Calculated properties

* non-crystalline Al₃O₃N, reaction Al-N + NH3 → Al-NH2 + H-N of one molecule with one Al-N bond, one typical bond, r(Al–N) = 1.91 Å, CN(attacked Al) = 1 O + 3 N, CN(leaving N) = 4 Al, θ at N = 87°, 113°, 114° relative to the bond: PBE0-D3(BJ) on r2SCAN+rVV10 geometries (remark: a learned potential made the glass) calculated gap of the cell at Γ (before the molecule comes) 5.47 eV, calculated gap of the cell at Γ (with the molecule beside it, before it reacts) 5.37 eV